DFT results

## Be3MgSeTe3 in #160, under uniaxial strain of -1.6% in the [0001] direction
r2SCAN results
volume: 24 Å^3/atom

## B2NP in #156, (11-20) in-plane biaxial strain of -1.5%
r2SCAN results
volume: 9 Å^3/atom

## Fe5SiAs in #123, (001) in-plane biaxial strain of -1%
HSE06 results
computed band gap: 0.0 eV

## Zn2OCl2 in P-3m1
PBEsol+D3 results
ΔE_f: -1.2 eV per atom

## CdHgBi2As2 in #6
rMS-RPBEl results
average DOS within approximately ±0.4 eV of the Fermi level: 0.363 states/eV per atom
excess enthalpy over a mechanical mixture of P3m1 HgBiAs and P3m1 CdBiAs: 3.219 meV/atom

## TaIrPtNi in I-4m2
PET-OMat-S (machine-learned potential) results
elastic stiffness c44: 137.2 GPa
Hill-averaged Poisson ratio: 0.314
v_L (polycrystal): 4.772 km/s
polycrystalline transverse sound velocity: 2.487 km/s
Debye temperature from elastic constants: 338.9 K

## ordered BeS0.5Se0.5 in #122
PBEsol+D3 results
computed band gap: 3.8 eV

## LaYInCd in #216
HSE06 results
remark: without LO-TO splitting
top zone-centre optical mode: 129 cm^-1